Calculated properties

tetragonal AgIn4AlTe8 [P-42m, #111] was studied in r2SCAN and r2SCAN+rVV10, where its static dielectric constant κ equals 11.9.

Within r2SCAN + SOC, hole carriers in orthorhombic GeRuS [Pmn21, #31] (remark: The undoped crystal's own electrons and holes change the coefficient by 10 μV/K or more up to 10¹⁸ per cm³ at 600 K and up to 10¹⁹ at 900 K, and the second set's often at heavier doping and lower temperature too. Those values, of which some even have their sign reversed, hang on the gap, and on giving electrons and holes the same relaxation time. r2SCAN usually makes a gap too narrow. HSE06 gives these bands a gap of 1.34 eV) is found to have a peak τ-scaled power factor σS²/τ at 300 K of 8.1 ×10¹⁰ W/(m K² s), a peak τ-scaled power factor σS²/τ at 600 K of 19 ×10¹⁰ W/(m K² s) and a peak τ-scaled power factor σS²/τ at 900 K of 29 ×10¹⁰ W/(m K² s).